Simulation summary

Calculations on NiMnSe2 (P4/mmm) with r2SCAN+rVV10 yield an electron occupation of the 3d subshell per nickel atom of 8.6, a mean energy of the filled nickel 3d states measured from the Fermi level of -2.71 eV, an electron occupation of the 3d subshell per manganese atom of 5.4, a mean energy of the filled manganese 3d states measured from the Fermi level of -2.92 eV, an electron occupation of the 4p subshell per selenium atom of 4.9 and a mean energy of the filled selenium 4p states measured from the Fermi level of -3.60 eV.
Calculations on orthorhombic Ni5Sc12Sb (Immm) with r2SCAN meta-GGA yield a bare plasma frequency ωpl of 1.68 eV, a Fermi velocity vF (rms) of 1.67 ×10⁵ m/s, an electrical resistivity times electron MFP of 33.4 ×10⁻¹⁶ Ω m², a minimum plasma energy ħω_p of 1.45 eV, a maximum plasma frequency of 1.93 eV and a ρλ product along the best axis of 29.7 ×10⁻¹⁶ Ω m².